Computed values

Formula & Symmetry & Theory & Magnetic moment per atom [μB per atom] \\
\hline
ordered AgIn₀.₅Ga₀.₅S₂ & I4̄ & r2SCAN & 0.00 \\